1. an adlayer of atomic C on Al-terminated D023-ZrAl3(110), 1.47 nm² cell: RPBE//rev-vdW-DF2 (remark: not checked against measurements; the surface itself rearranges; at best metastable in rev-vdW-DF2) mean formation energy per adsorbate (10.2 per nm², against CH4(g) and H2(g)) 2.21 eV
2. adlayer of acac on Al/Cu-terminated η2-CuAl(001) (axes b < c < a), 1.23 nm² cell, acac: acetylacetonate: RPBE//rev-vdW-DF2 (remark: not checked against measurements) mean formation energy per adsorbate (0.8 per nm², against CH4(g), H2O(g) and H2(g)) 4.68 eV, mean formation energy per adsorbate (1.6 per nm², against CH4(g), H2O(g) and H2(g)) 4.81 eV, mean formation energy per adsorbate (2.4 per nm², against CH4(g), H2O(g) and H2(g)) 4.89 eV, mean formation energy per adsorbate (3.2 per nm², against CH4(g), H2O(g) and H2(g)) 5.22 eV, mean formation energy per adsorbate (4.1 per nm², against CH4(g), H2O(g) and H2(g)) 5.94 eV
3. CH adsorbed on the θ-phase CuAl₂ (101) surface, Al/Cu-terminated, 1.41 nm² cell: rev-vdW-DF2 (remark: not checked against measurements; the surface itself rearranges) mean formation energy per adsorbate (4.3 per nm², against CH4(g) and H2(g)) 1.58 eV, mean formation energy per adsorbate (6.4 per nm², against CH4(g) and H2(g)) 1.58 eV
4. an adlayer of CH3C on Rh(100), 1.16 nm² cell: optB88-vdW//rev-vdW-DF2 (remark: a forced packing, past saturation) mean formation energy per adsorbate (11.2 per nm², against CH4(g) and H2(g)) 1.85 eV, mean formation energy per adsorbate (12.0 per nm², against CH4(g) and H2(g)) 2.21 eV
5. an adlayer of CoCp on Co/Si-terminated CoSi2(110), 1.62 nm² cell: RPBE//rev-vdW-DF2 (remark: not checked against measurements) mean formation energy per adsorbate (4.3 per nm², against Co(s), CH4(g) and H2(g)) 6.94 eV
6. adlayer of Cp on Ir(100), 1.19 nm² cell: optB88-vdW//rev-vdW-DF2 (remark: not checked against measurements; a forced packing, past saturation) mean formation energy per adsorbate (4.2 per nm², against CH4(g) and H2(g)) 4.37 eV
7. an adlayer of OH on Al-terminated NiAl(100), 1.0 nm² cell: rev-vdW-DF2 (remark: not checked against measurements) mean formation energy per adsorbate (14.1 per nm², against H2O(g) and H2(g)) -1.62 eV
8. an adlayer of atomic N on Al/Ru-terminated RuAl(110), 1.01 nm² cell: optB88-vdW//rev-vdW-DF2 (remark: not checked against measurements; the surface itself rearranges) mean formation energy per adsorbate (11.8 per nm², against N2(g)) -0.24 eV
9. acac adlayer on the Al-terminated (101̄1) surface of Ni₂Al₃, 1.21 nm² cell, acac: acetylacetonate: rev-vdW-DF2 (remark: not checked against measurements) mean formation energy per adsorbate (0.8 per nm², against CH4(g), H2O(g) and H2(g)) 2.10 eV, mean formation energy per adsorbate (1.7 per nm², against CH4(g), H2O(g) and H2(g)) 2.09 eV, mean formation energy per adsorbate (2.5 per nm², against CH4(g), H2O(g) and H2(g)) 2.19 eV, mean formation energy per adsorbate (3.3 per nm², against CH4(g), H2O(g) and H2(g)) 2.59 eV